Calculated properties

compound & space group & case & functional & remark & surface energy σ [J/m2] \\
\hline
NiIrSr$_{2}$O$_{6}$(100) surface & I4/m & thickness t = 5.5 Å & PBEsol & - & 1.04 \\
Ba3Au4Cu2 & C2/m & (010) surface, 6.9 Å film & HSE06 & doubtful: it includes the strain energy of another functional's geometry & 0.63 \\
RhCoNiAl3 & P3m1 & (11-20) surface, 8.2 Å film & PBEsol & - & 1.88 \\
YbPtSb & F-43m & (110) surface, 9.2 Å film & PET-OMat-S (machine-learned potential) & - & 1.09 \\
Tl$_{2}$FrCl$_{3}$(100) surface & I4/mmm & thickness t = 4.7 Å & r2SCAN+SOC & doubtful: it includes the strain energy of another functional's geometry & 0.12 \\
AlCuPd$_{2}$(100) surface & I4/mmm & thickness t = 12.0 Å & r2SCAN+D3(BJ)-ATM & - & 1.94 \\
TaNi & P4/nmm & (001) surface, 11.5 Å film & r2SCAN+rVV10 & - & 3.81 \\
Cs$_{2}$TeCl$_{4}$I$_{2}$(101) surface & I4/mmm & thickness t = 12.5 Å & r2SCAN & - & 0.06 \\